IrO(CHD)(ad) → IrO(ad) + CHD(ad) on iridium (211), chd: 1,3-cyclohexadiene / harmonic transition-state theory on RPBE//rev-vdW-DF2 (remark: DFT didn't follow the whole path) / log10 of the forward rate constant in s⁻¹ at 200 °C 11.9 / log10 of the forward rate constant in s⁻¹ at 300 °C 12.1 / log10 of the forward rate constant in s⁻¹ at 400 °C 12.2 / log10 kb (s⁻¹ per site, unit coverages) at 300 °C -1.4